{"formula": "amorphous In-Ga-Zn oxide (In:Ga:Zn = 1:1:4)", "case": "O atom (bonded to 1 In, 1 Ga and 1 Zn at 1.81 to 2.13 Å), defect-free, quenched sample 5", "xc": "HSE06 on r2SCAN geometries", "remark": "such values missed their lab check; a learned potential made the glass", "¹⁷O NMR quadrupolar coupling parameter C_Q [MHz]": 4.98}
{"formula": "amorphous Ga-Zn oxide (Ga:Zn = 2:1)", "case": "O atom (bonded to 3 Ga; 3.26 Å from the defect) at interstitial H (charge -1; as a hydroxyl; nearest metals Zn at 2.4 Å, Ga at 2.4 Å, Ga at 2.4 Å, Zn at 2.5 Å and Ga at 2.6 Å)", "xc": "LAK on r2SCAN geometries", "remark": "such values missed their lab check; a learned potential made the glass; metals trap two of the electrons; includes a lasting rearrangement of the glass", "¹⁷O NMR quadrupolar coupling parameter C_Q [MHz]": 5.97}
{"formula": "Ga₂O₃ with an amorphous structure", "case": "O atom (bonded to 3 Ga; 2.50 Å from the defect) at interstitial H (charge -1; as H on metal; nearest metals Ga at 1.7 Å, Ga at 1.8 Å, Ga at 2.6 Å, Ga at 2.9 Å and Ga at 3.2 Å)", "xc": "HSE06 on r2SCAN geometries", "remark": "such values missed their lab check; a learned potential made the glass; usually not the lowest form at this charge", "¹⁷O NMR quadrupolar coupling parameter C_Q [MHz]": 5.96}
{"formula": "amorphous In-Ga-Zn oxide (In:Ga:Zn = 5:1:6)", "case": "O atom (bonded to 3 In and 1 Zn at 2.04 to 2.36 Å), defect-free, quenched sample 7", "xc": "HSE06 on r2SCAN geometries", "remark": "such values missed their lab check; a learned potential made the glass; the sign means little, as η is near 1", "¹⁷O NMR quadrupolar coupling parameter C_Q [MHz]": -2.83}
{"formula": "amorphous mixed oxide of indium, gallium and zinc in the atomic proportions 1:2:1", "case": "O atom (bonded to 1 In and 3 Zn; 3.22 Å from the defect) at an O vacancy holding one H (charge -1; as H on metal; the missing O was bonded to 2 In, 1 Ga and 1 Zn; nearest metals Zn at 1.9 Å, In at 2.3 Å, In at 2.3 Å, Ga at 2.5 Å and In at 3.4 Å)", "xc": "r²SCAN", "remark": "such values missed their lab check; a learned potential made the glass; it may ionize in a larger cell; metals trap two of the electrons, and in HSE06 such forms are almost never as stable as charge +1", "¹⁷O NMR quadrupolar coupling parameter C_Q [MHz]": -2.14, "quadrupolar asymmetry parameter ηQ": 0.88}
{"formula": "amorphous InGaZnO₄ quenched at 3 K/ps", "case": "O atom (bonded to 2 In and 1 Ga; 3.28 Å from the defect) at an O vacancy with one H 2.9 Å away (charge -1; as H on metal; the missing O was bonded to 3 In; the metals nearest to the vacant site are In at 1.9 Å, In at 1.9 Å, In at 2.0 Å, Zn at 2.9 Å and Ga at 3.5 Å)", "xc": "r²SCAN", "remark": "such values missed their lab check; a learned potential made the glass; metals trap two of the electrons, and in HSE06 such forms are almost never as stable as charge +1; includes a lasting rearrangement of the glass", "¹⁷O NMR quadrupolar coupling parameter C_Q [MHz]": 5.28, "quadrupolar asymmetry parameter ηQ": 0.56}
{"formula": "amorphous In-Zn oxide (In:Zn = 2:1)", "case": "O atom (bonded to 3 In; 1.73 Å from the defect) at interstitial H (charge +1; as a hydroxyl; nearest metals In at 2.6 Å, In at 2.7 Å, In at 3.0 Å, In at 3.1 Å and In at 3.1 Å)", "xc": "r²SCAN", "remark": "such values missed their lab check; a learned potential made the glass; includes a lasting rearrangement of the glass", "¹⁷O NMR quadrupolar coupling parameter C_Q [MHz]": -2.36, "quadrupolar asymmetry parameter ηQ": 0.85}
{"formula": "amorphous InGaO_x (In/Ga = 1/2)", "case": "O atom (bonded to 1 In and 3 Ga at 1.86 to 2.45 Å), defect-free, quenched sample 5", "xc": "HSE06 on r2SCAN geometries", "remark": "such values missed their lab check; a learned potential made the glass; the sign means little, as η is near 1", "¹⁷O NMR quadrupolar coupling parameter C_Q [MHz]": -2.69}
{"formula": "amorphous InZnO_x (In/Zn = 5/1)", "case": "O atom (bonded to 4 In; 3.05 Å from the defect) at an O vacancy holding two H (charge 0; as two H on metals; the missing O was bonded to 3 In; nearest metals In at 1.8 Å, In at 2.3 Å, In at 2.4 Å, In at 3.1 Å and In at 3.3 Å)", "xc": "HSE06 on r2SCAN geometries", "remark": "such values missed their lab check; a learned potential made the glass; the sign means little, as η is near 1", "¹⁷O NMR quadrupolar coupling parameter C_Q [MHz]": 2.47}
{"formula": "amorphous InGaO_x (In/Ga = 1/5)", "case": "O atom (bonded to 1 In and 2 Ga; 2.91 Å from the defect) at an O vacancy (charge +2; the missing O was bonded to 1 In and 2 Ga; nearest metals Ga at 2.1 Å, Ga at 2.4 Å, In at 2.5 Å, Ga at 3.6 Å and Ga at 3.6 Å)", "xc": "HSE06 on r2SCAN geometries", "remark": "such values missed their lab check; a learned potential made the glass; includes a lasting rearrangement of the glass", "¹⁷O NMR quadrupolar coupling parameter C_Q [MHz]": 4.45}
{"formula": "amorphous mixed oxide of indium, gallium and zinc in the atomic proportions 2:1:3", "case": "O atom (bonded to 3 In and 1 Ga; 3.93 Å from the defect) at interstitial H (charge -1; as a hydroxyl; nearest metals Zn at 2.4 Å, Ga at 2.4 Å, Zn at 2.4 Å, Zn at 2.7 Å and Ga at 3.1 Å)", "xc": "HSE06 on r2SCAN geometries", "remark": "such values missed their lab check; a learned potential made the glass; it may ionize in a larger cell; metals trap two of the electrons, and in HSE06 such forms are almost never as stable as charge +1", "¹⁷O NMR quadrupolar coupling parameter C_Q [MHz]": -1.98}
{"formula": "amorphous In-Zn oxide (In:Zn = 1:2)", "case": "O atom (bonded to 3 In and 1 Zn at 2.10 to 2.45 Å), defect-free, quenched sample 6", "xc": "r²SCAN", "remark": "such values missed their lab check; a learned potential made the glass", "¹⁷O NMR quadrupolar coupling parameter C_Q [MHz]": 3.83, "quadrupolar asymmetry parameter ηQ": 0.70}
{"formula": "amorphous InGaO_x (In/Ga = 3/1)", "case": "O atom (bonded to 3 In and 1 Ga; 3.69 Å from the defect) at interstitial H (charge +1; as a hydroxyl; nearest metals Ga at 2.4 Å, In at 2.6 Å, In at 2.7 Å, In at 3.4 Å and In at 3.6 Å)", "xc": "LAK on r2SCAN geometries", "remark": "such values missed their lab check; a learned potential made the glass", "¹⁷O NMR quadrupolar coupling parameter C_Q [MHz]": -2.34}
{"formula": "amorphous mixed oxide of indium, gallium and zinc in the atomic proportions 3:1:1", "case": "O atom (bonded to 2 In and 2 Zn; 3.60 Å from the defect) at interstitial H (charge -1; as a hydroxyl; nearest metals Zn at 2.4 Å, In at 2.6 Å, Ga at 2.6 Å, In at 2.7 Å and In at 2.9 Å)", "xc": "r²SCAN", "remark": "such values missed their lab check; a learned potential made the glass; metals trap two of the electrons, and in HSE06 such forms are almost never as stable as charge +1; includes a lasting rearrangement of the glass", "¹⁷O NMR quadrupolar coupling parameter C_Q [MHz]": 2.35, "quadrupolar asymmetry parameter ηQ": 0.18}
{"formula": "amorphous In-Ga-Zn oxide (In:Ga:Zn = 1:3:6)", "case": "O atom (bonded to 1 Ga and 3 Zn; 3.45 Å from the defect) at an O vacancy (charge 0; the missing O was bonded to 4 Zn; nearest metals Zn at 1.6 Å, Zn at 1.8 Å, Zn at 1.8 Å, Zn at 2.9 Å and Zn at 3.1 Å)", "xc": "LAK on r2SCAN geometries", "remark": "such values missed their lab check; a learned potential made the glass", "¹⁷O NMR quadrupolar coupling parameter C_Q [MHz]": 3.02}
{"formula": "amorphous InGaO_x (In/Ga = 1/1)", "case": "O atom (bonded to 3 In and 1 Ga; 3.52 Å from the defect) at an O vacancy holding one H (charge +1; as H on metal; the missing O was bonded to 3 In and 1 Ga; nearest metals Ga at 1.9 Å, In at 2.3 Å, In at 2.6 Å, In at 2.7 Å and Ga at 3.6 Å)", "xc": "r²SCAN", "remark": "such values missed their lab check; a learned potential made the glass", "¹⁷O NMR quadrupolar coupling parameter C_Q [MHz]": 2.11, "quadrupolar asymmetry parameter ηQ": 0.89}
{"formula": "amorphous mixed oxide of indium, gallium and zinc in the atomic proportions 3:2:1", "case": "O atom (bonded to 2 In and 1 Ga at 1.90 to 2.15 Å), defect-free, quenched sample 3", "xc": "r²SCAN", "remark": "such values missed their lab check; a learned potential made the glass", "¹⁷O NMR quadrupolar coupling parameter C_Q [MHz]": 3.64, "quadrupolar asymmetry parameter ηQ": 0.37}
{"formula": "amorphous mixed oxide of indium, gallium and zinc in the atomic proportions 4:1:1", "case": "O atom (bonded to 3 In at 2.07 to 2.23 Å), defect-free, quenched sample 6", "xc": "r²SCAN", "remark": "such values missed their lab check; a learned potential made the glass", "¹⁷O NMR quadrupolar coupling parameter C_Q [MHz]": 4.08, "quadrupolar asymmetry parameter ηQ": 0.41}
{"formula": "amorphous GaZnO_x (Ga/Zn = 1/2)", "case": "O atom (bonded to 2 Ga and 1 Zn; 3.54 Å from the defect) at interstitial H (charge -1; as H on metal; nearest metals Zn at 1.7 Å, Zn at 1.7 Å, Zn at 2.6 Å, Ga at 2.7 Å and Zn at 2.7 Å)", "xc": "r²SCAN", "remark": "such values missed their lab check; a learned potential made the glass; usually not the lowest form at this charge", "¹⁷O NMR quadrupolar coupling parameter C_Q [MHz]": 4.74, "quadrupolar asymmetry parameter ηQ": 0.72}
{"formula": "amorphous mixed oxide of indium, gallium and zinc in the atomic proportions 5:1:3", "case": "O atom (bonded to 3 In and 1 Zn; 3.68 Å from the defect) at an O vacancy holding one H (charge +1; as H on metal; the missing O was bonded to 4 In; nearest metals In at 2.0 Å, In at 2.0 Å, In at 2.3 Å, In at 3.6 Å and In at 3.6 Å)", "xc": "HSE06 on r2SCAN geometries", "remark": "such values missed their lab check; a learned potential made the glass", "¹⁷O NMR quadrupolar coupling parameter C_Q [MHz]": 1.50}
{"formula": "amorphous GaZnO_x (Ga/Zn = 5/1)", "case": "O atom (bonded to 4 Ga at 1.85 to 2.13 Å) (the lower in coupling of 2 such), defect-free, quenched sample 8", "xc": "r²SCAN", "remark": "such values missed their lab check; a learned potential made the glass", "¹⁷O NMR quadrupolar coupling parameter C_Q [MHz]": -2.96, "quadrupolar asymmetry parameter ηQ": 0.45}
{"formula": "amorphous Ga-Zn oxide (Ga:Zn = 1:5)", "case": "O atom (bonded to 4 Zn; 3.72 Å from the defect) at interstitial H (charge -1; as a hydroxyl; nearest metals Zn at 2.5 Å, Zn at 2.5 Å, Zn at 2.8 Å, Zn at 2.9 Å and Ga at 3.0 Å)", "xc": "HSE06 on r2SCAN geometries", "remark": "such values missed their lab check; a learned potential made the glass; metals trap two of the electrons, and in HSE06 such forms are almost never as stable as charge +1; includes a lasting rearrangement of the glass", "¹⁷O NMR quadrupolar coupling parameter C_Q [MHz]": -1.14}
{"formula": "amorphous In-Ga-Zn oxide (In:Ga:Zn = 4:2:3)", "case": "O atom (bonded to 2 In and 2 Zn; 2.78 Å from the defect) at an O vacancy holding one H (charge -1; as H on metal; the missing O was bonded to 1 In, 1 Ga and 2 Zn; nearest metals Zn at 1.6 Å, Ga at 1.7 Å, Zn at 2.0 Å, In at 2.6 Å and Zn at 3.2 Å)", "xc": "LAK on r2SCAN geometries", "remark": "such values missed their lab check; a learned potential made the glass; it may ionize in a larger cell; metals trap two of the electrons, and in HSE06 such forms are almost never as stable as charge +1", "¹⁷O NMR quadrupolar coupling parameter C_Q [MHz]": -3.18}
{"formula": "amorphous GaZnO_x (Ga/Zn = 1/1)", "case": "O atom (bonded to 2 Ga and 1 Zn at 1.88 to 2.03 Å), defect-free, quenched sample 7", "xc": "r²SCAN", "remark": "such values missed their lab check; a learned potential made the glass", "¹⁷O NMR quadrupolar coupling parameter C_Q [MHz]": 6.23, "quadrupolar asymmetry parameter ηQ": 0.52}